Computed values

ZnO, (Cu_{Zn}–F_{O}) defect complex, spin-1/2 center with charge +1, near-Cs symmetry by PBEsol on HSE06 geometries -> total copper spin population 0.55 electrons, total fluorine spin population 0.00 electrons, total oxygen spin population 0.40 electrons, total zinc spin population 0.05 electrons
baddeleyite-type HfO2, Cu_{Hf} defect, spin-1 center in the +1 charge state, symmetry close to C1 by PBEsol on HSE06 geometries (remark: a lower, rearranged state exists; the ground state is unsure) -> total copper spin population 0.05 electrons, total hafnium spin population -0.06 electrons, total oxygen spin population 2.01 electrons
wurtzite GaN (P63mc), Cu on Ga's site, charge -1, spin 1/2, about Cs symmetry by PBEsol on HSE06 geometries (remark: not a gapped ground state in this method) -> total copper spin population 0.51 electrons, total gallium spin population 0.03 electrons, total nitrogen spin population 0.46 electrons
bixbyite In2O3, Cu_{In} defect, -1 charge state, spin-1/2, at the In site with 6 O neighbors at an average distance of 2.19 Å, near-C2 symmetry by r²SCAN on HSE06 geometries -> total copper spin population 0.68 electrons, total indium spin population 0.00 electrons, total oxygen spin population 0.33 electrons
ordered Hf0.5Zr0.5O2 (Pc), Cu_{Hf} defect, polar orthorhombic polymorph, (001) planes occupied alternately by hafnium and zirconium, defect with net charge -2, electron spin 1/2 and symmetry close to C1 by HSE06 -> total copper spin population 0.78 electrons, total hafnium spin population 0.00 electrons, total oxygen spin population 0.21 electrons, total zirconium spin population 0.00 electrons
zinc-blende SiGe (F-43m), interstitial Cu, an ordered alloy, charge 0, spin 1/2, about Td symmetry by DD-PBE0 on HSE06 geometries (remark: probably depends on the cell's size) -> total copper spin population 0.12 electrons, total germanium spin population 0.31 electrons, total silicon spin population 0.56 electrons
antiferrodistortive TiSrO3, Cu_{Ti} defect, spin-1 center in the -1 charge state, symmetry close to C1 by HSE06 (remark: some of the distortion may be the host's own) -> total copper spin population 1.10 electrons, total oxygen spin population 0.84 electrons, total strontium spin population -0.02 electrons, total titanium spin population 0.08 electrons
Si, Cu_{Si} defect, spin-1/2 center with charge 0, near-Cs symmetry by HSE06 (remark: not the lowest state that a search found; not HSE06's ground state; may be spin-contaminated; sensitive to the k-mesh) -> total copper spin population 0.17 electrons, total silicon spin population 0.83 electrons
anatase TiO2 (I41/amd), Cu_{Ti} defect, charge state +1, S = 2, approximately Cs symmetry by DD-PBE0 on HSE06 geometries (remark: a lower, rearranged state exists) -> total copper spin population 1.04 electrons, total oxygen spin population 3.02 electrons, total titanium spin population -0.06 electrons
baddeleyite (ZrO2), Cu_{Zr} defect, q = +2, S = 3/2, approximately C1 symmetry by PBEsol on HSE06 geometries (remark: a lower, rearranged state exists; the ground state is unsure) -> total copper spin population 0.06 electrons, total oxygen spin population 3.05 electrons, total zirconium spin population -0.11 electrons
Si2N2O (Cmc21), Cu on Si's site, charge 0, spin 3/2, about C1 symmetry by DD-PBE0 on HSE06 geometries -> total copper spin population 0.97 electrons, total nitrogen spin population 1.78 electrons, total oxygen spin population 0.20 electrons, total silicon spin population 0.04 electrons
alpha-quartz SiO2, Cu_{Si} defect, q = -2, S = 1/2, approximately C2 symmetry by DD-PBE0 on HSE06 geometries -> total copper spin population 0.88 electrons, total oxygen spin population 0.11 electrons, total silicon spin population 0.01 electrons